Crystal	Symmetry	System	Functional	Remark	Distance from the P atom to its nearest neighbour, Se (charge +3) [Å]
ordered Mg0.5Zn0.5Se	P-4m2, no. 115	interstitial phosphorus atom, atomically ordered alloy	HSE06	the guest may have taken a host atom's site	2.27